rVV10 predicts that a two-dimensional crystal of Mn2SSe2 (two layers, parallel, Se over S) has a total magnetic moment per atom of 1.5 μB/atom. MACE-MPA-0 (machine-learned potential) gives NaLiTiCrSe4 (space group P2/m, #10) (1 + 1 superlattice) a ΔHf of -1.0 eV atom⁻¹. PBEsol+D3(BJ) gives Mg2ZnCdSSe3 (space group Cm) (1 + 1 superlattice) (remark: doubtful: it includes the strain energy of another functional's geometry) a ΔHf of -0.9 eV atom⁻¹. r²SCAN-L gives Nb4Cr2IrRh (space group P4/mmm, #123) (2 + 2 superlattice) a near-Fermi-level density of states (DOS, window half-width ≈ 0.4 eV) of 0.791 states/eV per atom.